Simulation summary

crystal	case	method	remark	energy of the transition state less that on the clean surface, both relative to the gas [eV]
MoO₂F₂* dissociation to MoOF₂* + O* on NH/Mo(110) with 10.7 NH species/nm²	1.12 nm² cell	rev-vdW-DF2	this method missed its lab check on clean surfaces' barriers; the barrier may be too high, as the path starts above the reactants' lowest state; the saddle has no imaginary mode on a rigid slab; the layer rearranges into a higher form than its reference, and a lower one may exist; the clean surface was searched harder than the layer; the saddle is mainly another motion than the bond's breaking	1.85
reaction CH₃CH(CH₃)OH* → CH₃CH(CH₃)O* + H* on Rh(111) precovered with 1.3 hfac per nm²	1.57 nm² cell, hfac: hexafluoroacetylacetonate	rev-vdW-DF2	this method missed its lab check on clean surfaces' barriers; the barrier may be too high, as the path starts above the reactants' lowest state; the clean surface's cell may differ in width	-0.15
CH₃OH* dissociation to CH₃* + OH* on Ru(0001) with 1.9 chd/nm² preadsorbed	1.59 nm² cell, chd: 1,3-cyclohexadiene	optB88-vdW//rev-vdW-DF2	the same calculation in rev-vdW-DF2 missed its lab check on clean surfaces' barriers; a structure isn't fully relaxed; the clean surface's cell may differ in width	-0.16